Computed values

Calculations on the (100) surface of V8Ir (I4/mmm) (8.9 Å film) with r2SCAN+SOC yield a density of states within about 0.2 eV of the Fermi energy of 1.151 states/eV per atom. Calculations on the (112̄0) surface of W₄Mo₃ (R3m) (slab thickness = 8.9 Å) with PBEsol yield a density of states within about 0.2 eV of the Fermi energy of 0.823 states/eV per atom. With LDA, we obtain for the (110) surface of AgSn₄Sb₅ (I4/mmm) (slab thickness = 12.0 Å) (remark: doubtful) a density of states within about 0.2 eV of the Fermi energy of 0.472 states/eV per atom. With PBEsol, we obtain for the (100) surface of Sr2MgRhO6 (I4/m) (11.0 Å film) (remark: not the ground state; doubtful) a density of states within about 0.2 eV of the Fermi energy of 0.438 states/eV per atom, a spin polarization near the Fermi level of 6.84 % and a maximum atom-resolved spin moment of 1.016 Bohr magnetons. With HSE06, we obtain for the (10-10) surface of PdNi2 (P-3m1) (9.0 Å film) a density of states within about 0.2 eV of the Fermi energy of 0.284 states/eV per atom, a spin polarization near the Fermi level of -19.45 % and a maximum atom-resolved spin moment of 1.375 Bohr magnetons. With LDA, we obtain for the (112̄0) surface of Zr₄GaSnC₂ (P6̄m2) (slab thickness = 5.0 Å) (remark: doubtful) a density of states within about 0.2 eV of the Fermi energy of 0.736 states/eV per atom. Calculations on a (110) film of Zr3Fe2Cu (about 9 Å thick, with Ag for the outermost Cu) with WC yield a density of states within about 0.2 eV of the Fermi energy of 0.861 states/eV per atom. With WC, we obtain for the (001) surface of Sc₆Ru₅Ag (Immm) (slab thickness = 20.2 Å) a density of states within about 0.2 eV of the Fermi energy of 0.650 states/eV per atom. With HSE06, we obtain for the (001) surface of ScPdGa (Pnma) (slab thickness = 7.5 Å) a density of states within about 0.2 eV of the Fermi energy of 0.538 states/eV per atom. Calculations on Ti₂V₂C₃ (C2/m) with r2SCAN yield a density of states within about 0.2 eV of the Fermi energy of 0.381 states/eV per atom. With PBEsol, we obtain for Ni₅Cu₄ (I4/mmm) a density of states within about 0.2 eV of the Fermi energy of 1.324 states/eV per atom, a spin polarization near the Fermi level of -20.46 %, a GH of 80.20 GPa, an aggregate Young's modulus Y (VRH) of 212.4 GPa, an elastic tensor component C11 of 340.3 GPa and an elastic tensor component C12 of 96.21 GPa. Calculations on the (110) surface of Y₅Te (P4/mmm) (slab thickness = 13.4 Å) with HSE06 yield a density of states within about 0.2 eV of the Fermi energy of 1.053 states/eV per atom. With HSE06, we obtain for the (110) surface of Ta₃MoN₄ (P2/m) (slab thickness = 10.0 Å) a density of states within about 0.2 eV of the Fermi energy of 0.298 states/eV per atom. With PBEsol, we obtain for the (100) surface of MgRh₂Zn₂ (P4/mbm) (slab thickness = 13.8 Å) a density of states within about 0.2 eV of the Fermi energy of 0.461 states/eV per atom. Calculations on the (110) surface of Sr₄RhAg₂ (C2/m) (slab thickness = 4.4 Å) with HSE06 yield a density of states within about 0.2 eV of the Fermi energy of 0.412 states/eV per atom. Calculations on the (010) surface of La₂InGe (Amm2) (slab thickness = 13.9 Å) with r2SCAN yield a density of states within about 0.2 eV of the Fermi energy of 0.974 states/eV per atom. Calculations on the (101) surface of Pd₄As (P4̄2₁c) (slab thickness = 7.6 Å) with PBEsol yield a density of states within about 0.2 eV of the Fermi energy of 0.638 states/eV per atom. Calculations on the (110) surface of Ta₃V₂C₅ (I4/mmm) (slab thickness = 4.3 Å) with r2SCAN yield a density of states within about 0.2 eV of the Fermi energy of 0.439 states/eV per atom. With LDA, we obtain for FeCr2Se4 (C2/m) a density of states within about 0.2 eV of the Fermi energy of 0.930 states/eV per atom, a spin polarization near the Fermi level of -40.14 % and a maximum atom-resolved spin moment of 3.187 Bohr magnetons. Experimentally, it has an ordered moment of 3.4 μB (monoclinic, for Fe, neutron diffraction). Calculations on the (100) surface of TaMo₂Si₆ (C2/m) (slab thickness = 11.8 Å) with r2SCAN yield a density of states within about 0.2 eV of the Fermi energy of 0.303 states/eV per atom. Calculations on the (110) surface of Ag4Cu (P4/mmm) (8.0 Å film) with r2SCAN (remark: doubtful) yield a density of states within about 0.2 eV of the Fermi energy of 0.258 states/eV per atom. Calculations on the (100) surface of Mn₂Fe₃Ni₂ (C2/m) (slab thickness = 14.8 Å) with SCAN+rVV10 (remark: not the ground state) yield a density of states within about 0.2 eV of the Fermi energy of 0.892 states/eV per atom, a spin polarization near the Fermi level of -25.79 % and a maximum atom-resolved spin moment of 3.301 Bohr magnetons. Calculations on the (110) surface of In₈Se (I4/mmm) (slab thickness = 16.0 Å) with r2SCAN yield a density of states within about 0.2 eV of the Fermi energy of 0.363 states/eV per atom. Calculations on the (112̄0) surface of Ti₂RhC (R3̄m) (slab thickness = 4.4 Å) with HSE06 yield a density of states within about 0.2 eV of the Fermi energy of 0.689 states/eV per atom. Calculations on a (100) film of Pd5Au7 (about 13 Å thick ({10-12} on the underlying hexagonal axes), with Cd for the outermost Au) with r2SCAN yield a density of states within about 0.2 eV of the Fermi energy of 0.442 states/eV per atom. Calculations on MnCo₄ (I4/m) with HSE06 yield a density of states within about 0.2 eV of the Fermi energy of 0.319 states/eV per atom, a spin polarization near the Fermi level of -33.46 % and a maximum atom-resolved spin moment of 3.865 Bohr magnetons. Calculations on the (100) surface of ZrWCoSi₂ (I4̄m2) (slab thickness = 3.7 Å) with BLYP yield a density of states within about 0.2 eV of the Fermi energy of 0.862 states/eV per atom and a maximum atom-resolved spin moment of 0.001 Bohr magnetons. With optB88-vdW, we obtain for La2AsTe (R-3m) a density of states within about 0.2 eV of the Fermi energy of 0.412 states/eV per atom and a Fermi-surface average of vF of 5.929 10⁵ m/s. With HSE06, we obtain for the (100) surface of YRh₂Sn (I4/mmm) (slab thickness = 4.5 Å) a density of states within about 0.2 eV of the Fermi energy of 0.329 states/eV per atom. With HSE12s+SOC, we obtain for the (101) surface of YNi₂Cu₄ (I4/mmm) (slab thickness = 3.8 Å) a density of states within about 0.2 eV of the Fermi energy of 0.319 states/eV per atom. With r2SCAN, we obtain for TaSn₂ (P6₄22) a density of states within about 0.2 eV of the Fermi energy of 0.473 states/eV per atom. With HSE03, we obtain for the (100) surface of Ag₄Al₃ (Immm) (slab thickness = 6.1 Å) (remark: doubtful) a density of states within about 0.2 eV of the Fermi energy of 0.352 states/eV per atom.